compound, system, theory, remark, result
amorphous oxide of In and Ga in the atomic ratio 2:1, "O atom (neighbours Ga at 1.86 Å (which has 4 O), In at 2.25 Å (5 O), In at 2.35 Å (6 O), In at 2.41 Å (6 O); 2.4 Å from the defect) at an O vacancy (charge 0; the missing O was bonded to 1 In and 2 Ga; nearest metals Ga at 1.7 Å, Ga at 2.0 Å, In at 2.4 Å, In at 2.9 Å and Ga at 3.7 Å)", HSE06 on r2SCAN geometries, "such values missed their lab check; a learned potential made the glass; it may ionize in a larger cell; the sign means little, as η is near 1", NQCC C_Q for ¹⁷O 3.58 MHz; electric field gradient asymmetry parameter 1
amorphous In-Zn oxide (In:Zn = 1:2), "O atom (bonded to 1 In and 2 Zn; to 2 In and 2 Zn without the defect; 2.53 Å from the defect) at an O vacancy with two H 4.3 Å away (charge 0; as two H on metals; the missing O was bonded to 4 In; the metals nearest to the vacant site are In at 2.2 Å, In at 2.7 Å, In at 2.7 Å, In at 2.9 Å and Zn at 3.0 Å)", HSE06 on r2SCAN geometries, "such values missed their lab check; a learned potential made the glass; includes a lasting rearrangement of the glass; the sign means little, as η is near 1", NQCC C_Q for ¹⁷O 4.63 MHz
amorphous indium gallium zinc oxide with an atomic ratio of In:Ga:Zn = 2:1:3, "O atom (neighbours Zn at 1.94 Å (which has 5 O), In at 1.98 Å (6 O), In at 2.03 Å (6 O); 2.8 Å from the defect) at interstitial H (charge -1; as H on metal; nearest metals Ga at 1.6 Å, Zn at 1.9 Å, Zn at 3.1 Å, In at 3.2 Å and In at 3.3 Å)", HSE06 on r2SCAN geometries, such values missed their lab check; a learned potential made the glass; usually not the lowest form at this charge; includes a lasting rearrangement of the glass, NQCC C_Q for ¹⁷O 4.64 MHz; electric field gradient asymmetry parameter 0.42
amorphous oxide of Ga and Zn in the atomic ratio 5:1, "O atom (bonded to 1 Ga and 2 Zn; 2.90 Å from the defect) at an O vacancy holding two H (charge 0; as two H on metals; the missing O was bonded to 2 Ga and 1 Zn; nearest metals Ga at 1.7 Å, Ga at 1.9 Å, Zn at 2.0 Å, Ga at 3.0 Å and Ga at 3.2 Å)", LAK on r2SCAN geometries, such values missed their lab check; a learned potential made the glass, NQCC C_Q for ¹⁷O 4.80 MHz
amorphous indium gallium zinc oxide with an atomic ratio of In:Ga:Zn = 10:1:1, "O atom (bonded to 3 In; 3.73 Å from the defect) at interstitial H (charge -1; as a hydroxyl; nearest metals In at 2.3 Å, Zn at 2.4 Å, In at 2.5 Å, In at 2.7 Å and In at 2.9 Å)", r²SCAN, "such values missed their lab check; a learned potential made the glass; it may ionize in a larger cell; metals trap two of the electrons, and in HSE06 such forms are almost never as stable as charge +1; includes a lasting rearrangement of the glass", NQCC C_Q for ¹⁷O 5.23 MHz; electric field gradient asymmetry parameter 0.65
amorphous In-Ga-Zn oxide (In:Ga:Zn = 2:1:1), "O atom (bonded to 3 In and 1 Ga; 3.37 Å from the defect) at an O vacancy with one H 2.3 Å away (charge -1; as H on metal; the missing O was bonded to 1 In, 1 Ga and 1 Zn; the metals nearest to the vacant site are Ga at 1.6 Å, In at 1.8 Å, Zn at 2.6 Å, Zn at 2.9 Å and Ga at 3.4 Å)", LAK on r2SCAN geometries, "such values missed their lab check; a learned potential made the glass; metals trap two of the electrons, and in HSE06 such forms are almost never as stable as charge +1", NQCC C_Q for ¹⁷O -2.19 MHz
amorphous In2O3, "O atom (bonded to 4 In; 2.71 Å from the defect) at an O vacancy holding one H (charge +1; as H on metal; the missing O was bonded to 4 In; nearest metals In at 2.0 Å, In at 2.3 Å, In at 2.4 Å, In at 2.8 Å and In at 4.0 Å)", LAK on r2SCAN geometries, such values missed their lab check; a learned potential made the glass, NQCC C_Q for ¹⁷O 1.97 MHz
amorphous oxide of Ga and Zn in the atomic ratio 2:1, "O atom (bonded to 2 Ga and 1 Zn; 3.83 Å from the defect) at interstitial H (charge -1; as H on metal; nearest metals Ga at 1.6 Å, Zn at 1.8 Å, Ga at 2.9 Å, Ga at 3.2 Å and Zn at 3.2 Å)", r²SCAN, such values missed their lab check; a learned potential made the glass; usually not the lowest form at this charge, NQCC C_Q for ¹⁷O -4.83 MHz; electric field gradient asymmetry parameter 0.53
amorphous indium gallium zinc oxide with an atomic ratio of In:Ga:Zn = 1:3:6, "O atom (bonded to 1 Ga and 3 Zn at 1.88 to 2.04 Å), quenched, defect-free, sample ID 7", LAK on r2SCAN geometries, such values missed their lab check; a learned potential made the glass, NQCC C_Q for ¹⁷O 2.36 MHz
amorphous indium gallium zinc oxide with an atomic ratio of In:Ga:Zn = 2:3:1, "O atom (bonded to 2 In, 1 Ga and 1 Zn; 2.94 Å from the defect) at interstitial H (charge +1; as a hydroxyl; nearest metals Ga at 2.3 Å, Ga at 2.6 Å, In at 2.6 Å, In at 3.0 Å and Ga at 3.0 Å)", HSE06 on r2SCAN geometries, such values missed their lab check; a learned potential made the glass, NQCC C_Q for ¹⁷O -2.38 MHz
amorphous indium gallium zinc oxide with an atomic ratio of In:Ga:Zn = 3:2:1, "O atom (bonded to 3 In and 1 Zn; 3.96 Å from the defect) at interstitial H (charge +1; as a hydroxyl; nearest metals Ga at 2.3 Å, Zn at 2.5 Å, Ga at 2.7 Å, In at 2.7 Å and Ga at 3.0 Å)", HSE06 on r2SCAN geometries, such values missed their lab check; a learned potential made the glass, NQCC C_Q for ¹⁷O -2.49 MHz
amorphous Ga-Zn oxide (Ga:Zn = 1:5), "O atom (bonded to 1 Ga and 2 Zn; 3.34 Å from the defect) at an O vacancy holding one H (charge -1; as H on metal; the missing O was bonded to 1 Ga and 3 Zn; nearest metals Zn at 1.6 Å, Zn at 2.2 Å, Zn at 2.2 Å, Ga at 2.3 Å and Zn at 3.3 Å)", r²SCAN, "such values missed their lab check; a learned potential made the glass; it may ionize in a larger cell; metals trap two of the electrons, and in HSE06 such forms are almost never as stable as charge +1", NQCC C_Q for ¹⁷O 5.30 MHz; electric field gradient asymmetry parameter 0.56
amorphous indium gallium zinc oxide with an atomic ratio of In:Ga:Zn = 1:4:1, "O atom (bonded to 3 Ga; 2.53 Å from the defect) at interstitial H (charge +1; as a hydroxyl; nearest metals Ga at 2.5 Å, Ga at 2.5 Å, Ga at 2.8 Å, Ga at 2.8 Å and In at 3.0 Å)", LAK on r2SCAN geometries, such values missed their lab check; a learned potential made the glass, NQCC C_Q for ¹⁷O 5.22 MHz
amorphous indium gallium zinc oxide with an atomic ratio of In:Ga:Zn = 1:1:2, "O atom (bonded to 1 In and 2 Ga; 2.77 Å from the defect) at an O vacancy holding two H (charge 0; as two H on metals; the missing O was bonded to 1 Ga and 2 Zn; nearest metals Ga at 1.9 Å, Zn at 1.9 Å, Zn at 2.1 Å, Zn at 3.1 Å and Ga at 3.3 Å)", HSE06 on r2SCAN geometries, such values missed their lab check; a learned potential made the glass, NQCC C_Q for ¹⁷O 6.00 MHz
amorphous indium gallium zinc oxide with an atomic ratio of In:Ga:Zn = 4:1:1, "O atom (bonded to 2 Ga and 1 Zn at 1.85 to 1.86 Å), quenched, defect-free, sample ID 7", r2SCAN with semicore states, such values missed their lab check; a learned potential made the glass, NQCC C_Q for ¹⁷O 4.91 MHz
amorphous oxide of In and Zn in the atomic ratio 2:1, "O atom (neighbours In at 2.04 Å (which has 5 O), In at 2.15 Å (4 O), In at 2.18 Å (5 O); 3.32 Å from the defect) at an O vacancy holding one H (charge -1; as H on metal; the missing O was bonded to 3 In and 1 Zn; nearest metals In at 1.9 Å, In at 2.1 Å, In at 2.6 Å, Zn at 2.7 Å and In at 2.9 Å)", HSE06 on r2SCAN geometries, "such values missed their lab check; a learned potential made the glass; it may ionize in a larger cell; metals trap two of the electrons, and in HSE06 such forms are almost never as stable as charge +1", NQCC C_Q for ¹⁷O 5.21 MHz; electric field gradient asymmetry parameter 0.48
amorphous InGaZnO4, "O atom (bonded to 2 In and 1 Ga; 3.07 Å from the defect) at an O vacancy with one H 3.4 Å away (charge -1; as H on metal; the missing O was bonded to 3 In and 1 Ga; the metals nearest to the vacant site are Ga at 1.5 Å, Zn at 1.9 Å, Ga at 2.2 Å, Zn at 3.2 Å and Ga at 3.3 Å)", LAK on r2SCAN geometries, "such values missed their lab check; a learned potential made the glass; metals trap two of the electrons, and in HSE06 such forms are almost never as stable as charge +1", NQCC C_Q for ¹⁷O -5.10 MHz
amorphous oxide of In and Zn in the atomic ratio 1:5, "O atom (bonded to 2 In and 2 Zn at 1.98 to 2.21 Å), quenched, defect-free, sample ID 5", r2SCAN with semicore states, such values missed their lab check; a learned potential made the glass, NQCC C_Q for ¹⁷O 1.82 MHz
amorphous oxide of In and Ga in the atomic ratio 3:1, "O atom (bonded to 4 In; 3.46 Å from the defect) at an O vacancy (charge 0; the missing O was bonded to 4 In; nearest metals In at 1.7 Å, In at 2.2 Å, In at 2.4 Å, In at 2.8 Å and In at 3.3 Å)", HSE06 on r2SCAN geometries, such values missed their lab check; a learned potential made the glass; it may ionize in a larger cell, NQCC C_Q for ¹⁷O 2.30 MHz
amorphous oxide of In and Zn in the atomic ratio 1:1, "O atom (bonded to 3 In and 1 Zn; 2.50 Å from the defect) at an O vacancy holding two H (charge 0; as two H on metals; the missing O was bonded to 3 In and 1 Zn; nearest metals Zn at 1.9 Å, In at 2.1 Å, In at 2.2 Å, In at 2.8 Å and In at 3.0 Å)", LAK on r2SCAN geometries, such values missed their lab check; a learned potential made the glass, NQCC C_Q for ¹⁷O 2.13 MHz
amorphous oxide of Ga and Zn in the atomic ratio 1:2, "O atom (bonded to 1 Ga and 2 Zn; 3.78 Å from the defect) at an O vacancy with one H 3.8 Å away (charge -1; as H on metal; the missing O was bonded to 2 Ga and 1 Zn; the metals nearest to the vacant site are Zn at 1.7 Å, Ga at 1.8 Å, Zn at 2.1 Å, Zn at 2.4 Å and Zn at 2.8 Å)", LAK on r2SCAN geometries, "such values missed their lab check; a learned potential made the glass; metals trap two of the electrons, and in HSE06 such forms are almost never as stable as charge +1", NQCC C_Q for ¹⁷O 4.94 MHz
amorphous Ga-Zn oxide (Ga:Zn = 1:1), "O atom (bonded to 2 Ga and 1 Zn; 3.07 Å from the defect) at an O vacancy (charge 0; the missing O was bonded to 2 Ga and 1 Zn; nearest metals Ga at 1.2 Å, Ga at 1.7 Å, Zn at 2.7 Å, Ga at 3.1 Å and Zn at 3.3 Å)", r²SCAN, such values missed their lab check; a learned potential made the glass, NQCC C_Q for ¹⁷O 4.78 MHz; electric field gradient asymmetry parameter 0.44
amorphous indium gallium zinc oxide with an atomic ratio of In:Ga:Zn = 2:1:2, "O atom (bonded to 2 In and 2 Zn; 3.14 Å from the defect) at an O vacancy holding one H (charge -1; as H on metal; the missing O was bonded to 3 In and 1 Ga; nearest metals Ga at 1.8 Å, In at 2.2 Å, In at 2.4 Å, In at 2.5 Å and Ga at 3.4 Å)", LAK on r2SCAN geometries, "such values missed their lab check; a learned potential made the glass; it may ionize in a larger cell; metals trap two of the electrons, and in HSE06 such forms are almost never as stable as charge +1; the sign means little, as η is near 1", NQCC C_Q for ¹⁷O -1.77 MHz
amorphous oxide of In and Ga in the atomic ratio 1:1, "O atom (neighbours Ga at 1.83 Å (which has 4 O), Ga at 1.94 Å (4 O), In at 2.08 Å (5 O); 2.47 Å from the defect) at interstitial H (charge -1; as H on metal; nearest metals Ga at 1.6 Å, In at 2.0 Å, Ga at 2.7 Å, In at 2.7 Å and Ga at 3.3 Å)", LAK on r2SCAN geometries, such values missed their lab check; a learned potential made the glass; usually not the lowest form at this charge, NQCC C_Q for ¹⁷O 5.10 MHz; electric field gradient asymmetry parameter 0.17